Simulation summary

According to scalar-relativistic CCSD(T), an isolated pair of neutral Cu and Ge atoms (lowest electronic state found, relative to the separate atoms) (remark: not checked against measurements) has an interaction energy (0.25 Å apart) of 9549.7 eV, an interaction energy (0.45 Å apart) of 1984.5 eV, an interaction energy (0.5 Å apart) of 1440.2 eV, an interaction energy (0.6 Å apart) of 805.9 eV, an interaction energy (0.7 Å apart) of 466.5 eV and an interaction energy (0.8 Å apart) of 277.7 eV.

At the optB88-vdW//rev-vdW-DF2 level, SiF adsorbed on Ru(0001) (remark: the same calculation in rev-vdW-DF2 missed its lab check) shows a formation energy (against HF(g), SiH4(g) and H2(g)) of -2.83 eV.

According to HISS, an O vacancy near the interface of amorphous Al2O3 on β-Ga2O3(-201) (2.6 Å into the amorphous Al2O3 from interface 2, at a site bonded to 3 Al) (remark: one site in one model; shallow levels aren't counted; includes a wider rearrangement of the stack; a lower structure may be missing) has a stable charge with the Fermi level at the VBM of β-Ga2O3 of 2 e and a stable charge with the Fermi level at the CBM of β-Ga2O3 of 0.00 e.

At the r2SCAN + defect scattering theory level, Mn replacing Co in CoSi2 (Fm-3m, No. 225) (remark: not checked against measurements; the functionals differ widely) shows a residual resistivity in the dilute limit of 4.18 μΩ cm per at.%.

According to B2GP-PLYP-D3(BJ)//ωB97X-D3(BJ), the gas-phase ion-pair formation e⁻ + SnCl3(NEt2) → SnCl2(NEt2)⁺ (as loosely held pieces) + Cl⁻ + e⁻ (remark: not checked against measurements) has a thermochemical threshold energy at 0 K of 5.71 eV.

According to LDA on r2SCAN+rVV10 geometries, a free-standing ZrO2 slab (parent phase: monoclinic P21/c, orientation: (-111), cation layers: 6) (bare, doped with 1 Si for Zr per 44 Å² cell, dopants in the outermost cation layer) (remark: the same calculation in r2SCAN+rVV10 missed its lab check) has a segregation energy from the film's middle (negative if favorable) of -1.158 eV per Si.

At the HSE06-D3(BJ)//r2SCAN+rVV10 level, a full inhibitor layer of hexafluoroacetylacetone (enol) (bound by Hhfac + OH* → C5HO2F6* + H2O) on amorphous SiO2 film surface with an areal OH density of 4.1/nm² (1.45 nm² slab cell, inhibitor loading 2.8 molecules/nm²) (remark: r2SCAN+rVV10 missed its lab check on layers' densities and losses; one patch of a glass that a learned potential made; the full layer is unfavourable at 200 °C and 100 Pa; the slab has a lower form; this layer may not form) shows a mean reaction energy per molecule of 0.34 eV and a reaction energy of putting back the most weakly held molecule of 0.61 eV.

According to optB88-vdW//rev-vdW-DF2, cyclo[CH(SiH3)CHCHCHCH]/tetragonal MoSi2(112) (Si-terminated) (remark: the same calculation in rev-vdW-DF2 missed its lab check on binding energies) has a harmonic free energy of adsorption at 10 Pa (200 °C) of -0.32 eV, a harmonic free energy of adsorption at 10 Pa (300 °C) of -0.03 eV and a harmonic free energy of adsorption at 10 Pa (400 °C) of 0.25 eV.

According to r2SCAN with half a core hole, an O atom (neighbours In at 2.07 Å (which has 6 O), Zn at 2.15 Å (5 O), In at 2.23 Å (6 O), In at 2.34 Å (6 O)) in amorphous In-Ga-Zn oxide (In:Ga:Zn = 5:1:3) (defect-free, quenched sample 2, 1 eV broadening, energy scale calibrated to ZnO's measured peak) (remark: not checked against measurements; a learned potential made the glass) has a peak cross-section of the O K-edge absorption (1st of 3 peaks) of 0.95 Mb, a peak cross-section of the O K-edge absorption (2nd of 3 peaks) of 0.82 Mb and a peak cross-section of the O K-edge absorption (3rd of 3 peaks) of 0.86 Mb.

According to HSE06, the N-for-O substitution in amorphous In-Ga oxide with 1 In to every 2 Ga (O site, original bond lengths Ga–O 1.85 Å, In–O 2.12 Å, In–O 2.19 Å, Ga–O 2.21 Å) (remark: a learned potential made the glass; not checked against measurements, and a related check on crystals missed; a single hole may be bound too weakly; one site in one model; a lower form of another sort isn't counted) has an effective correlation energy U of -2.85 eV.

At the r2SCAN+rVV10 level, tetragonal (P42/nmc) ZrO2:Y with Y at a cation-site fraction of 6.25% and compensating V_O at an O-site fraction of 1.56% (in-plane cell vectors of the polar phase's (001) plane scaled by -1% biaxial strain, own orientation of lowest energy, one special quasi-random Zr30Y2O63 cell) (remark: not checked against measurements) shows a shortest edge of the pseudocubic cell of 5.026 Å, a middle edge of the pseudocubic cell of 5.115 Å and a longest edge of the pseudocubic cell of 5.228 Å.

At the r2SCAN + Boltzmann transport with a constant mean free path level, LuCuSb2 (P4/nmm) (r2SCAN structure) (remark: this method missed its lab check; the mean Hall coefficient's sign depends on the scattering that is assumed; the bands' parts of the mean Hall coefficient nearly cancel, so unequal scattering could change even its sign; so anisotropic that a polycrystal's value can lie far from the mean) shows an ordinary weak-field Hall coefficient at 295 K (negative if electron-like) (field along a) of -0.445 ×10⁻¹⁰ m³/C, an ordinary weak-field Hall coefficient at 295 K (negative if electron-like) (field along c) of 1.77 ×10⁻¹⁰ m³/C and an ordinary weak-field Hall coefficient at 295 K (negative if electron-like) (averaged over directions) of 0.293 ×10⁻¹⁰ m³/C.

At the r2SCAN with semicore states level, an O atom (bonded to 2 In and 1 Ga at 1.88 to 2.16 Å) in low-density non-crystalline InGaZnO4 (mass density 5.53 g/cm³) (pristine, quenched model 3) (remark: such values missed their lab check; a learned potential made the glass) shows a quadrupole coupling C_Q of ¹⁷O of 4.79 MHz.

At the r2SCAN + defect scattering theory level, W on Al's site in Al3Zr (I4/mmm) (the 4c Al site, D023 structure) (remark: not checked against measurements) shows a residual resistivity in the dilute limit (averaged over directions) of 37.5 μΩ cm per at.%, a residual resistivity in the dilute limit (along a) of 26.3 μΩ cm per at.% and a residual resistivity in the dilute limit (along c) of 60.0 μΩ cm per at.%.

According to ωB97X-D3(BJ), gaseous RuH(OB(OSiH3)2)(C2H5)Cp(CO) (remark: a species has a lower, rearranged form) has a dipole moment of 5.26 D.

At the PBEsol (partly with r2SCAN force constants) + T-matrix and Boltzmann transport level, P replacing Ga in alpha-Ga2O3 (+2 charge state, 1 × 10²⁰ defects per cm³, excluding scattering by free carriers, isotropic average) (remark: the same calculation in r2SCAN missed its lab check on dopants that give free carriers) shows a lattice thermal conductivity at 300 K (with only the defect's mass change) of 14.9 W/(m K).

According to RPBE//rev-vdW-DF2, the reaction 3 Ir(acac)3(g) + 5/2 Si2H6(g) → Ir3Si5(s) + 9/2 CH3CHCH2(g) + 9 CH2CO(g) + 9/2 C2H4(g) + 9/2 CO2(g) + 15/2 H2(g) (acac: acetylacetonate) (remark: this method missed its lab check, putting depositions too far uphill) has an electronic reaction energy of 3.45 eV, a reaction free energy with each gas at 1 bar (200 °C) of -16.62 eV, a reaction free energy with each gas at 1 bar (300 °C) of -20.35 eV and a reaction free energy with each gas at 1 bar (400 °C) of -24.06 eV.

At the r2SCAN level, Bi on Si's site next to interstitial F in diamond cubic Si (Fd-3m) (charge 0, C3v symmetry) shows a bond length F-Si (at the defect, 64-site cell, one k-point) of 1.721 Å and a net spin moment of 0 μB.

At the rev-vdW-DF2 level, N absorbed interstitially just under the (111) surface of Rh (most favorable subsurface site in the top 2.15 Å for the most weakly adsorbed atom at a coverage of 10.6 N atoms per nm² (6 per supercell), the rest left on the surface) shows a vibrational frequency of N in the fixed host (lowest of three modes) of 562 cm⁻¹, a vibrational frequency of N in the fixed host (middle of three modes) of 578 cm⁻¹ and a vibrational frequency of N in the fixed host (highest of three modes) of 666 cm⁻¹.

At the r2SCAN-D4//ωB97X-D3(BJ) level, the electron-induced loss of a singly charged sulfur cation from gas-phase GeS2 leaving neutral GeS and 2 free electrons (remark: not checked against measurements) shows a thermochemical threshold energy at 0 K of 13.26 eV.

According to PBEsol on rescaled r2SCAN geometries, the bound O–vacancy pair, with the vacancy on the Ir site, in AlIr (Pm-3m, No. 221) (O neighbouring 4 Al and 1 Ir, vacancy creation included, O from H2O precursor giving off H2, Ir removed to its elemental phase) (remark: not checked against measurements; the real crystal is probably full of vacancies, unlike this ideal one) has a solution energy (without zero-point energy) of 1.47 eV and a solution energy (with zero-point energy from r2SCAN) of 1.24 eV.

At the RPBE level, B substituting for Si at the coincidence interface of B20 CoSi(001) with Ta-terminated WC-type TaN(0001) (one solute atom per 1.54 nm², matched at 8:21 surface cells, rotated by 0°, TaN strained by -0.5% and -1.5%) (remark: not checked against measurements; an idealized interface, with no sites tried inside the TaN; the interface was relaxed in a higher electronic state) shows a segregation energy from a substitutional site in bulk CoSi (negative if bound) (most stable site) of -1.28 eV.

At the transition-state theory on rev-vdW-DF2//r2SCAN+rVV10 level, the reaction Ru(EtCp)2 → C14H17Ru* + H* (by C-H scission; Ru(EtCp)2 = bis(ethylcyclopentadienyl)ruthenium) at a full inhibitor layer of 2,2,6,6-tetramethyl-3,5-heptanedione (enol) (bound by Hthd → C11H19O2* + ½ H2; 1.3 per nm²), less one molecule per cell, on bare copper(111) (1.48 nm² supercell, gas pressure 10 Pa) (remark: not checked against measurements; an unconfirmed saddle; the inhibitors move aside, over an unknown barrier; with estimated vibrations) shows a Arrhenius activation energy of the reaction from the adsorbed state (250 °C) of 1.47 eV, a log10 of the rate constant of the reaction from the adsorbed state in s⁻¹ (250 °C) of -0.3 and a log10 of the reaction probability per collision (250 °C) of -10.0.

According to r2SCAN ΔSCF on r2SCAN+rVV10 geometries, an N atom (bonded to 2 C and Ti, and to Mg of the surface; N-C 1.46 Å, N-Ti 2.05 Å, N-surface Mg 2.32 Å; one of 2 alike) of intact adsorbed Ti(NMe2)4 on MgO(100) (clean surface) (surface concentration Γ = 0.71 nm⁻²) (remark: its lab check passed, but had no case like this) has a core-level N 1s binding energy (from the vacuum level of the adsorbate-free surface, calibrated to one measured line) of 402.37 eV.

At the r2SCAN level, a Zn atom (bonded to 4 O; 2.06 Å from the defect) at an O vacancy holding one H (charge +1; as H on metal; the missing O was bonded to 4 Zn; nearest metals Zn at 2.1 Å, Zn at 2.3 Å, Zn at 2.4 Å, Zn at 2.6 Å and Zn at 3.3 Å) in amorphous 1:1:4 indium-gallium-zinc oxide (remark: such values missed their lab check; a learned potential made the glass; includes a lasting rearrangement of the glass) shows a quadrupole coupling C_Q of ⁶⁷Zn of 21.4 MHz and a field-gradient asymmetry η of 0.82.

At the r2SCAN+rVV10 level, a pristine free-standing hexagonal SiO2 bilayer with one N atom on it (at its deepest site) (remark: a lower state that displaces an atom of the sheet isn't counted) shows a net spin moment of 3 μB.

According to ωB97M-V//ωB97X-D3(BJ), the ionizing electron–Mo(OH)4 collision in the gas phase that yields the Mo(OH)3 cation, a neutral OH fragment and 2 free electrons (remark: not checked against measurements; a ground state's spin is unsure) has a thermochemical threshold energy at 0 K of 11.09 eV.

According to PBEsol on r2SCAN geometries, Sn solute in Ti2N (P42/mnm, No. 136) (rich limits from the elemental reference phases or the onset of spontaneous vacancy formation, neglecting secondary compound phases) (remark: not checked against measurements) has an equilibrium activation energy of diffusion as an interstitial, from its most stable site (Ti-rich) of 2.81 eV and an equilibrium activation energy of diffusion as an interstitial, from its most stable site (N-rich) of 5.02 eV.

At the rev-vdW-DF2 level, CHC adsorbate on Al3Ta(110), Al-terminated shows a net Bader charge on the adsorbate of -1.97 e, a work function change on adsorption (one adsorbate per 1.4 nm²) of -0.10 eV and a highest harmonic wavenumber of the adsorbate of 3053 cm-1.

At the r2SCAN level, ZB AlN containing 8.33% calcium and 4.17% vanadium (cation basis) (fully relaxed, single Al42Ca4V2N48 SQS) (remark: not checked against measurements) shows an energy relative to the wurtzite phase of 104.6 meV per formula unit.

At the r2SCAN + a Boltzmann size-effect model level, B19 MoIr (Pmma) ((101) top surface, current along [010], single crystal with fully diffuse surfaces) (remark: not checked against measurements; its bulk resistivity comes from a calculation that missed its lab check; the phonons aren't converged) shows a thin-film resistivity at 295 K (5 nm thick) of 17.1 μΩ cm, a thin-film resistivity at 295 K (10 nm thick) of 14.4 μΩ cm and a thin-film resistivity at 295 K (20 nm thick) of 12.8 μΩ cm.

At the PBEsol on r2SCAN geometries level, Ni replacing N in TaN (P-6m2, No. 187) (rich limits from the elemental reference phases or the onset of spontaneous vacancy formation, neglecting secondary compound phases) (remark: not checked against measurements; may not be converged with the cell's size) shows a solution energy (Ta-rich, Ni from bulk Ni) of 5.17 eV and a solution energy (N-rich, Ni from bulk Ni) of 7.83 eV.